First-principles data

PBEsol on rescaled r²SCAN geometries gives the substitutional Cu-Cl pair (both on Mo sites) in Mo (space group Im-3m) (108-site supercell, 2.98 Å apart on lattice sites 2.73 Å apart, no shared host neighbours) (remark: the same calculation in r2SCAN missed its lab check on indium's pairs in Cu and Ag) a pair binding energy (positive when binding is favorable) of 0.121 eV.

PBEsol on rescaled r²SCAN geometries predicts that a pair of Cu atoms, each substituting for Ru, in Ru (space group P63/mmc) (96-site cell, d_pair = 2.69 Å, site-to-site distance 2.71 Å, 4 host neighbors in common) (remark: the same calculation in r2SCAN missed its lab check on indium's pairs in Cu and Ag) has a pair binding energy (positive when binding is favorable) of 0.208 eV.